| formula | case | method | remark | result |
|---|---|---|---|---|
| amorphous InGaZnO4 of low density (5.24 g/cm³) | O atom (bonded to 1 In, 1 Ga and 1 Zn; 3.31 Å from the defect) at interstitial H (charge -1; as H on metal; nearest metals Zn at 1.6 Å, Zn at 1.8 Å, Zn at 3.3 Å, Ga at 3.4 Å and Ga at 3.7 Å) | LAK on r²SCAN geometries | such values missed their lab check; a learned potential made the glass; usually not the lowest form at this charge | ¹⁷O quadrupole coupling constant (C_Q) 4.32 MHz |
| monoclinic (P21/c) ZrO$_{2}$ supercell with 6.25 Sr atoms per 100 cation sites and 3.12 compensating vacancies per 100 O sites, with the dopants filling consecutive cation planes stacked along [001] of the polar phase | fully relaxed Zr$_{30}$Sr$_{2}$O$_{62}$ supercell | r²SCAN+rVV10 | - | Z*(Sr), mean 2.72 e; Z*(Zr), mean 5.24 e; Z*(O), mean -2.62 e |
| the gas-phase ion-pair formation e⁻ + RhCp(thf) → Rh(thf)⁺ + Cp⁻ + e⁻ | thf: tetrahydrofuran | r²SCAN-D4//ωB97X-D3(BJ) | not checked against measurements | thermodynamic energy threshold E$_{thr}$ at 0 K 7.79 eV |
| gaseous TiO(OH)2 | name: dihydroxooxotitanium | ωB97M-V without VV10//ωB97X-D3(BJ) | not checked against measurements | electronic contribution to the mean static polarizability 6.48 Å³ |
| clean mixed-dimer InP(001)-(2×4) surface | reaction Ga(C2H5)3(g) → Ga(C2H5)2* + C2H5* (dissociative adsorption; Ga(C2H5)2 goes to the P atom and C2H5 to the In atom) at the two atoms of one dimer (bare In and bare P), 2.77 nm² slab cell | r²SCAN+rVV10 | - | Ga–P distance for the bond formed in the reaction, in the product 2.30 Å; C–In distance for the bond formed in the reaction, in the product 2.19 Å |
| clean TiN(100) surface | reaction Mo(PhEt)2 → C16H19Mo* + H* (by C-H scission, with the H going to the surface's N; Mo(PhEt)2 = bis(ethylbenzene)molybdenum), lateral cell area: 1.16 nm² | rev-vdW-DF2//r²SCAN+rVV10 | r2SCAN+rVV10 missed its lab check on barriers; a structure isn't fully relaxed; crowded by its periodic images | apparent barrier (transition state vs. separated reactants) 0.16 eV |
| zb-AlN:Ca,Ta with Ca on 25% and Ta on 12.5% of cation sites | σ = 0, single SQS configuration, Al$_{30}$Ca$_{12}$Ta$_{6}$N$_{48}$ | r2SCAN | the same calculation in HSE06 missed its lab check | calculated E$_{g}$ (counting any defect levels) 1.9 eV |
| clean C54-TiSi$_{2}$(001) slab | Co atom (bonded to 7 C, and to Si and Ti of the surface) of intact adsorbed CoCp(CO)2, θ = 0.64 nm⁻² | PBEsol ΔSCF on r²SCAN+rVV10 geometries | not checked against measurements; the thin slab distorts; the surface is metastable, as it has a lower form; at best metastable, as a reacted form is lower; a bond of the surface opens; less sure for a transition metal in a compound | core-level Co 2p3/2 binding-energy shift (relative to Co bonded to 7 C in gaseous CoCp(CO)2, after adding the adsorbate-free surface's work function) -3.20 eV |
| bare (0001) face of ruthenium | reaction Ru(tmm)(CO)3 → Ru(tmm)(CO)2* + CO* (Ru(tmm)(CO)3 = tricarbonyl(trimethylenemethane)ruthenium) at a full inhibitor layer of thiophene (bound by thiophene → C4H4S*; 2.5 per nm²), lateral cell area: 1.57 nm² | r²SCAN+rVV10 | an unconfirmed saddle | transition-state Bader charge of the reacting C atom 0.59 e |
| the reaction BO* → B* + O* on Co/Si-terminated CoSi(100) | - | rev-vdW-DF2 | this method missed its lab check | activation energy from the adsorbed reactant 1.63 eV |
| gaseous Mo(CO)4(PH3)⁺ | doublet, cation of: tetracarbonyl(phosphine)molybdenum | ωB97X-D3(BJ) | - | ZPVE 1.646 eV |
| gaseous HONH | - | ωB97M-V//ωB97X-D3(BJ) | not checked against measurements | adiabatic ionization energy (AIE) 9.48 eV |